Calculated properties

crystal & space group & system & theory & frequency below which heat is carried in 100 nm grains (50%) [cm-1] & frequency below which heat is carried in 100 nm grains (90%) [cm-1] \\
\hline
LiSrGaN$_{2}$ & C2/m & at T = 300 K & r²SCAN & 63 & 181 \\
CrP$_{2}$S$_{7}$ & C2 & at T = 300 K & r2SCAN+rVV10 & 54 & 224 \\
ZnV$_{3}$O$_{8}$ & Iba2 & at T = 300 K & r2SCAN+U & 55 & 222 \\
IrSb$_{2}$ & P2$_{1}$/c & at T = 600 K & r²SCAN & 73 & 134 \\
aluminum selenide (Al$_{2}$Se$_{3}$) & P3m1 & at T = 300 K & r2SCAN+rVV10 & 77 & 130 \\
titanium oxyfluoride (TiOF$_{2}$) & C222$_{1}$ & at T = 600 K & r2SCAN+rVV10 & 88 & 752 \\
LiPdGaF$_{6}$ & P$\bar{3}$1c & at T = 300 K & r²SCAN & 70 & 144 \\
Cu$_{2}$HgSiSe$_{2}$S$_{2}$ & C2 & at T = 300 K & r²SCAN & 33 & 88 \\
SrAgO$_{2}$ & C2/m & at T = 300 K & r²SCAN & 78 & 285 \\
FeTeS & Pmn2$_{1}$ & at T = 600 K & r²SCAN & 95 & 179 \\
Sr$_{2}$Fe$_{3}$O$_{3}$S$_{2}$ & Pbam & at T = 300 K & r²SCAN & 94 & 277 \\
MnPt$_{3}$O$_{8}$ & R$\bar{3}$m & at T = 600 K & r2SCAN+rVV10 & 109 & 224 \\